Simulation summary

When the fcc Al Σ3(111)[1-10] symmetric tilt GB (coherent twin) with Cu solute (solute concentration per unit boundary area: 1.21 nm⁻²) is calculated with DFT-r2SCAN (remark: this method missed its lab check; the solute's site lies off the boundary plane), the most negative segregation energy among the sites, from the most stable site in bulk Al (negative = attractive) is 0.01 eV.
When a substitutional In atom neighboring a substitutional In atom (In(Ge)–In(Ge)) in Ge (M_tot = 1 μ_B at q = -1, M_tot = 0 μ_B at q = -2) is calculated with DFT-r2SCAN (remark: the pair isn't bound at some charges; one charge would lose its carrier to a band; this method missed its lab check), the charge-state transition level (2-/-) referenced to the VBM is 0.45 eV and the charge-state transition level (2-/-) under the CBM is 0.00 eV.
When a single Pd adatom on one layer of pseudomorphic Pd on Cu(100) is calculated with RPBE (remark: not checked against measurements; it may sink or react before it hops; the adatom is partly embedded, or the surface buckles under it; the added element's arrangement is assumed), the minimum activation energy for surface diffusion by hopping is 0.498 eV.
We ran r²SCAN with semicore states on an O atom (bonded to 2 In and 1 Ga at 1.86 to 2.24 Å) in amorphous In-Ga-Zn oxide (In:Ga:Zn = 3:1:1) (defect-free, quenched sample 6) (remark: such values missed their lab check; a learned potential made the glass) and found that its nuclear quadrupole coupling constant C_Q of ¹⁷O is 2.57 MHz.
When substitutional Cl on the O site neighboring substitutional Sr on the Zr site (Cl(O)–Sr(Zr)) in m-ZrO2 (charge -2, spin 1/2, on the O site with 3 Zr at a mean 2.09 Å, about C1 symmetry, nucleus: O with 4 Zr at 2.13 to 2.23 Å, 2.15 Å from the atom with the most spin) is calculated with r²SCAN on HSE06 geometries, the ¹⁷O quadrupole coupling constant is -1.05 MHz and the Voronoi spin population of the atom is 0.038 electrons.
When an interstitial H atom near the interface of an Al2O3 layer on Si(001) (1.0 Å inside a-Al2O3, from interface 2, the lower Si(001)/a-Al2O3 interface, bonded to 1 O in the +1 charge state and to 1 Si in the -1 state) is calculated with DFT-HSE06 (remark: one site in one model; its rebonding leaves an atom further out short of a bond; this method missed its lab check), the isotropic hyperfine coupling constant A_iso of the 29Si nucleus with the most spin density, charge state 0 is -217.6 MHz.
When substitutional C on the O site (C(O)) in MgO (M_tot = 2 μ_B at q = 0, M_tot = 1 μ_B at q = -1) is calculated with DFT-HSE06 (remark: the carrier changes its orbital on the way; such barriers missed their lab check, and real ones can be far lower), the Marcus barrier for electron capture in charge state 0 is 0.54 eV and the Marcus barrier height for hole trapping at the defect with charge -1 is 1.33 eV.
When a Ga atom (neighbours O at 1.81, 1.84 and 1.91 Å; H at 1.56 Å; nearest metal In at 3.19 Å; 1.56 Å from the defect) at an O vacancy holding two H (charge 0; as two H on metals; the missing O was bonded to 3 Ga; nearest metals Ga at 2.1 Å, Ga at 2.3 Å, Ga at 2.9 Å, Zn at 3.0 Å and Ga at 3.2 Å) in amorphous InGaZnO_x (In/Ga/Zn molar ratio 1/4/1) is calculated with DFT-r2SCAN (remark: not checked against measurements; a learned potential made the glass; includes a lasting rearrangement of the glass; with the core hole its sign may differ), the Ga 1s XPS binding energy shift (initial-state approximation) referenced to the mean of all Ga sites in the defect-free film is 0.22 eV and the Ga 1s binding energy shift in the initial-state approximation, relative to the same atom without the defect is 0.32 eV.